Calculated properties

Compound & Case & Method & Remark & E_bind (defect–wall, positive when attractive) [eV] \\
\hline
Si substituting for Hf at the 180° domain wall on (100) in ferroelectric orthorhombic (Pca2_1) Hf0.5Zr0.5O2 & tetragonal distortion pattern retained, polar layers in registry, alternating (001) cation planes, q = 0, defect at fractional coordinates (0, 0, 0) of the nonpolar parent, 51 Å² of wall per defect & r2SCAN on r2SCAN+rVV10 geometries & not checked against measurements; the defect partly reverses its neighbours; the wall slides freely from some places; the fixed cell favours places midway through a step; the wall is held partway through a step, so it depends on the defects' spacing & 0.288 \\